With transition-state theory with Eckart tunneling on ωB97M-V//ωB97X-D3(BJ), we obtain for the gas-phase abstraction AlH(CH3)2 + CF3 → AlH(CH2)(CH3) + CHF3 a log10 of the reaction probability per collision (100 °C, high-pressure limit) of -8.5, a log10 of the reaction probability per collision (200 °C, high-pressure limit) of -7.9, a log10 of the reaction probability per collision (300 °C, high-pressure limit) of -7.4 and a log10 of the reaction probability per collision (400 °C, high-pressure limit) of -7.0.
Calculations on the elementary step AlH(CH₃)₂* → Al(CH₃)₂* + H* on the Al/Ni-terminated NiAl(110) surface precovered by 1.2 iPr-amd nm⁻² (1.64 nm² cell, iPr-amd: N,N'-diisopropylacetamidinate) with RPBE//rev-vdW-DF2 (remark: the clean surface's cell may differ in width) yield an energy of the transition state less that on the clean surface, both relative to the gas of 0.48 eV.
Calculations on a Ga dangling bond with N_3 back-bonding and an added Br, near the Si₃N₄/GaN interface on the polar faces (0.6 Å into the GaN from interface 1, the Ga face, (0001), of GaN against Si3N4) with HISS (remark: one site in one model; the defect moves or rebonds away from this site; the site was built around H, so may be tight; a lower structure may be missing; the passivant also bonds to other atoms; not checked against measurements) yield a binding energy (positive if bound) relative to a free Br atom (Fermi level at the CBM of GaN) of 0.85 eV.
Calculations on the gas-phase ion-pair formation e⁻ + Zr(NH2)2(NMe2) → Zr(NH2)2⁻ + NMe2⁺ (rearranged) + e⁻ with r2SCAN-D4//ωB97X-D3(BJ) (remark: not checked against measurements) yield a thermochemical threshold energy at 0 K of 9.47 eV.
With r2SCAN meta-GGA, we obtain for interstitial C next to a vacancy of Nb in Nb (space group Im-3m) a relaxation volume (216-site supercell) of -2.5 Å³, a distance from the defect atom to the nearest Nb atom of 2.15 Å, a distance from the C defect atom to the center of the vacant site of 1.53 Å and a Bader charge of the C defect atom of -1.69 e.
Calculations on a surface Si atom (bonded to H and 2 Si, and to O of the adsorbate; 0.3 Å above the adsorbate-free surface's top heavy atom; one of 2 alike) beside reacted RuO4 (split into HO3Ru (with H from the slab, on Si) and O (on Si)) on Si(110) with a full monolayer of H, one bound to each top Si atom (coverage 0.80 per nm²) with PBEsol ΔSCF on r2SCAN+rVV10 geometries (remark: its lab check passed, but had no case like this; other products may be lower) yield a core-level Si 2p3/2 binding energy (from the vacuum level of the adsorbate-free surface, calibrated to one measured line) of 104.62 eV and a core-level Si 2p3/2 binding-energy shift (relative to the substrate's own line) of 0.59 eV.
With LAK on r2SCAN geometries, we obtain for a Ga atom (bonded to 4 O at 1.85 to 1.91 Å) in a-InGaZnO (In:Ga:Zn = 3:1:1) (defect-free, quenched sample 8) (remark: such values missed their lab check; a learned potential made the glass; the sign means little, as η is near 1) a quadrupole coupling C_Q of ⁷¹Ga of -14.6 MHz.
With HSE06 hybrid DFT, we obtain for a Ge atom (bonded to 1 N at 1.92 Å and 3 Ge at 2.49 to 2.57 Å; bonded to the added N; 1.8 Å into the Ge from the interface) at a Ge dangling bond (backed by three Ge) with N in place of the Ge (charge -2; 1.2 Å into the Ge from the interface) in a stack of Al2O3 on Ge(001) (remark: one small model of the interface) an intrinsic-atomic-orbital (IAO) charge of Ge (ground state) of 0.29 e.
With r2SCAN+rVV10 on r2SCAN geometries, we obtain for interstitial Ir in amorphous Si₂N₂O (charge 0, mean over cells) (remark: not checked against measurements; a learned potential made the glass; the guest binds to a flaw of the glass in some cells) a barrier to migrate 10 Å from its lowest site of 3.57 eV.
Calculations on an O atom (bonded to 2 Ga and 1 Zn; to 1 In, 2 Ga and 1 Zn without the defect; 2.85 Å from the defect) at interstitial H (charge +1; as a hydroxyl; nearest metals Ga at 2.3 Å, Ga at 2.4 Å, In at 2.8 Å, Ga at 2.9 Å and In at 3.0 Å) in a-InGaZnO (In:Ga:Zn = 1:2:1) with r2SCAN meta-GGA (remark: not checked against measurements; a learned potential made the glass; includes a lasting rearrangement of the glass; without the cell's charged background, about 0.2 eV higher per unit of positive charge; with the core hole its sign may differ) yield an initial-state O 1s binding-energy shift (relative to its element's mean in the defect-free film) of 0.11 eV and an initial-state O 1s binding-energy shift (relative to the same atom without the defect) of -0.03 eV.
Calculations on the dissociation of adsorbed SiH₂Cl₂ into adsorbed SiHCl₂ and H on the F-covered, Si-terminated NbSi₂(101̄2) surface (16.3 F nm⁻²) (1.53 nm² cell) with rev-vdW-DF2 (remark: this method missed its lab check on clean surfaces' barriers; the surface itself rearranges; the layer rearranges into a higher form than its reference, and a lower one may exist; an adsorbed state may be short-lived; the layer has a lower arrangement that the search missed; counts from the reactant's rearranged layer; may include a further rebuilding of the surface; no saddle, and the path may rise further) yield an energy of the proposed path's top above the separately adsorbed products of 0.13 eV.
Calculations on an O atom (neighbours Ga at 1.88 Å (which has 5 O), In at 2.08 Å (6 O), In at 2.22 Å (6 O)) in amorphous In-Ga-Zn oxide (In:Ga:Zn = 4:2:3) (defect-free, quenched sample 5, 1 eV broadening, energy scale calibrated to ZnO's measured peak) with r2SCAN with a full core hole (remark: not checked against measurements; a learned potential made the glass) yield a peak cross-section of the O K-edge absorption (1st of 3 peaks) of 0.81 Mb, a peak cross-section of the O K-edge absorption (2nd of 3 peaks) of 1.10 Mb and a peak cross-section of the O K-edge absorption (3rd of 3 peaks) of 0.42 Mb.
Calculations on the reaction Mg-O-H* + AlMe3 → Mg-O-AlMe2* + CH4 (next cycle's ligand exchange; following O-H* + MgCp2 → O-Mg(C5H5)* + CpH and then O-Mg(C5H5)* + H2O → O-Mg(OH)* + CpH; the grafted Mg is bonded to two O and one OH of the surface) on (101) face of α-cristobalite (SiO₂) bearing 4.9 single silanols (≡Si–OH) per square nanometre (1.63 nm² cell) with transition-state theory on r2SCAN+rVV10 (remark: this method missed its lab check on barriers; other bonds change too; the reference surface relaxed to a lower form; the starting fragment isn't quite the equation's; the surface rearranged as it relaxed) yield a log10 of the rate constant of crossing the barrier in s⁻¹ (from the adsorbed state, 100 °C) of -1.2, a log10 of the rate constant of crossing the barrier in s⁻¹ (from the adsorbed state, 200 °C) of 1.8, a log10 of the rate constant of crossing the barrier in s⁻¹ (from the adsorbed state, 300 °C) of 3.7 and a log10 of the rate constant of crossing the barrier in s⁻¹ (from the adsorbed state, 400 °C) of 5.0.
With HSE06 hybrid DFT, we obtain for Al on Ga's site next to Mn on Ga's site in wurtzite GaN (space group P63mc) (charge -1, spin 5/2, about C1 symmetry, nucleus: Mn with 4 N at 2.07 to 2.08 Å, part of the defect and with the most spin) (remark: not checked against measurements) a quadrupole coupling eQVzz/h of ⁵⁵Mn of 2.36 MHz and a field-gradient asymmetry η of 0.75.
With rev-vdW-DF2, we obtain for atomic I adsorbed on Si-terminated tetragonal MoSi2(112) precovered with 8.1 Cl per nm² (1.24 nm² cell) (remark: the surface itself rearranges; the layer rearranges into a higher form than its reference, and a lower one may exist; the layer has a lower arrangement that the search missed; may include a further rebuilding of the surface) a shortest bond from adsorbate I to surface Si of 2.49 Å.
With r2SCAN meta-GGA, we obtain for O on C's site with added H near the interface of nitrided SiO2 on the polar faces of 4H-SiC (3.3 Å into the 4H-SiC from interface 1, the Si face, (0001), of 4H-SiC against nitrided SiO2) (remark: one site in one model; not checked against measurements) a binding energy (positive if bound) relative to interstitial H 4.9 Å into the 4H-SiC (Fermi level at the VBM of 4H-SiC) of -0.43 eV, a binding energy (positive if bound) relative to interstitial H 4.9 Å into the 4H-SiC (Fermi level at mid-gap of 4H-SiC) of 2.17 eV and a binding energy (positive if bound) relative to interstitial H 4.9 Å into the 4H-SiC (Fermi level at the CBM of 4H-SiC) of 0.82 eV.
Calculations on Hf on Si's site next to P on Si's site in β-Si3N4 (space group P63/m) (in its lowest form at each charge) with HSE06 hybrid DFT (remark: not checked against measurements) yield a lowest principal value of the elastic dipole (positive if it expands the crystal) (charge +1, Fermi level at the valence band top) of 6.8 eV, a middle principal value of the elastic dipole (positive if it expands the crystal) (charge +1, Fermi level at the valence band top) of 16.2 eV and a highest principal value of the elastic dipole (positive if it expands the crystal) (charge +1, Fermi level at the valence band top) of 19.6 eV.
Calculations on an intermediate of the proton-transfer (protolysis) reaction Ta(OH)₃I₂ + H₂O → Ta(OH)₄I + HI in the gas phase (singlet, whose only reacting bonds are the old H-O and the new Ta-O) with PBE0-D3(BJ)//ωB97X-D3(BJ) (remark: not checked against measurements) yield an enthalpy at 298 K relative to the separated reactants of -27.7 kJ/mol.
Calculations on the SiCl₄* → SiCl₃* + Cl* elementary reaction on Si-terminated TaSi₂ ((101̄2) facet) with an Cl precoverage of 7.9 per nm² (1.53 nm² cell) with RPBE//rev-vdW-DF2 (remark: the surface itself rearranges; the layer rearranges into a lower form than its reference; the layer has a lower arrangement that the search missed; the barrier may be too high, as the path starts above the reactants' lowest state; counts from the reactant's rearranged layer; the top may be too high, as its layer is in a higher form than the reactant's; may include a further rebuilding of the surface; DFT didn't follow the whole path; the reactant is unbound in this method, so this means little) yield an activation barrier from the adsorbed reactant of 3.22 eV.
With rev-vdW-DF2, we obtain for the AbC BcA stacking configuration of the parallel CdCl₂-on-ZrSe₂ bilayer (sites lettered from the bottom, anions in capitals, strained to a common lattice) (remark: not checked against measurements) a valence band maximum relative to the vacuum above of -5.770 eV and a conduction band minimum relative to the vacuum above of -5.296 eV.
With binary-encounter-Bethe (BEB) theory on G0W0 levels//ωB97X-D3(BJ), we obtain for gaseous MoHF5 (name: pentafluorohydridomolybdenum) (remark: not checked against measurements) a peak total electron-impact ionization cross section of 10.4 Å² and an electron energy at the peak of the ionization cross section of 114 eV.
With B3LYP-D4/C-PCM, we obtain for the aqueous oxidation of the Si-Si bond of Si(SiH3)F2-SiH3 (a cluster model of silicon) by HO2⁻ (2 further explicit waters, etchant at 1 mol/L, multistep oxidation) (remark: this method missed its lab check) a Gibbs energy rise at 25 °C (between the two points that set ωB97M-V's barrier) of 16.3 kJ/mol.
With r2SCAN meta-GGA, we obtain for H_i in a-Sn-Zn-O (Sn:Zn = 1:2) (charge -1, as a hydroxyl whose O is bonded to Zn at 1.96 Å, Zn at 2.01 Å, Zn at 2.23 Å, with the next O 1.73 Å from H) (remark: a learned potential made the glass; this method's wavenumbers just missed their lab check) a harmonic O-H stretch wavenumber of 3384 cm-1, a O-H bond length of 0.982 Å and a Bader charge of H of 0.62 e.
With rev-vdW-DF2, we obtain for a substitutional Co impurity at a lattice site 0.7 Å beneath the (101̄0) surface of Ru (remark: its moment differs between functionals, so its structure may too) a change in the slab's magnetic moment of 2.1 μB.